Simulation summary

DFT (PBEsol) gives defect-free bcc W (smallest cell, too small to slip, elongated along the normal to (112) at 0 K without lateral cell relaxation or shear, tensile stress counted positive) a normal traction at 33.75% strain of 52.3 GPa, a normal traction at 34.5% strain of 52.2 GPa, a normal traction at 36% strain of 52.1 GPa, a normal traction at 39% strain of 51.8 GPa and a normal traction at 42% strain of 51.1 GPa.